Calculated properties

An O atom (bonded to 2 In and 2 Zn; 2.98 Å from the defect) at an O vacancy holding two H (charge 0; as two H on metals; the missing O was bonded to 2 In, 1 Ga and 1 Zn; nearest metals Zn at 2.0 Å, Ga at 2.4 Å, In at 2.5 Å, In at 2.5 Å and Ga at 3.3 Å) in amorphous InGaZnO4 of low density (4.75 g/cm³) was studied in HSE06 on r²SCAN geometries (remark: such values missed their lab check; a learned potential made the glass), where its ¹⁷O quadrupole coupling C_Q (eQV_zz/h) equals 3.16 MHz.